| formula | system | method | remark | result |
|---|---|---|---|---|
| gaseous CoOF | name: fluorooxocobalt | G0W0@ωB97X-D3(BJ)//ωB97X-D3(BJ) | not checked against measurements | binding energy of occupied level 7 (counted from the highest, with levels of like energy grouped) 14.7 eV; binding energy of occupied level 8 (counted from the highest, with levels of like energy grouped) 15.5 eV; binding energy of occupied level 9 (counted from the highest, with levels of like energy grouped) 15.8 eV; binding energy of occupied level 10 (counted from the highest, with levels of like energy grouped) 16.4 eV; binding energy of occupied level 11 (counted from the highest, with levels of like energy grouped) 17.0 eV; binding energy of occupied level 12 (counted from the highest, with levels of like energy grouped) 27.9 eV |
| clean TiN(100) | In atom (in C2H6In; bonded to 2 C, and to N and Ti of the surface) of the adsorbed product of the step InMe3 → InMe2* + Me*, surface coverage 0.86 nm⁻² | r²SCAN ΔSCF on r²SCAN+rVV10 geometries | not checked against measurements; the product may have lower forms | core-level In 3d5/2 binding-energy shift (relative to In bonded to 3 C in gaseous InMe3, after adding the adsorbate-free surface's work function) -4.09 eV; initial-state part of the In 3d5/2 shift (relative to In bonded to 3 C in gaseous InMe3, after adding the adsorbate-free surface's work function) -1.26 eV; final-state (screening) part of the In 3d5/2 shift (relative to In bonded to 3 C in gaseous InMe3, after adding the adsorbate-free surface's work function) -2.83 eV |
| am-SiO2 with a surface concentration of 4.1 Si-CH3 moieties per nm² | surface Si atom (bonded to 2 O and C, and to N of the adsorbate; 1.5 Å below the adsorbate-free surface's top heavy atom) beside adsorbed atomic N, surface coverage 0.69 nm⁻² | PBEsol ΔSCF on r²SCAN+rVV10 geometries | its lab check passed, but had no case like this; one small patch, and a learned potential made the glass; at best metastable, as a reacted form is lower; a bond of the surface opens | core-level Si 2p3/2 binding energy (from the vacuum level of the adsorbate-free surface, calibrated to one measured line) 106.76 eV; core-level Si 2p3/2 binding-energy shift (relative to the substrate's own line) -1.07 eV |
| aqueous conversion of [Fe(C2H8N2)3]³⁺ (octahedral, doublet, ligand bound by 6 amine N) to [Fe(C2H8N2)2(C2H9N2)(OH)]³⁺ (octahedral, doublet, ligand bound by 5 amine N, protonated at amine N) | balanced by liquid water; ligand, in any protonation state: ethylenediamine | r²SCAN-D4/SMD//B3LYP-D4 with no outer waters | not checked against measurements | standard Gibbs energy change at 25 °C 22.0 kJ/mol |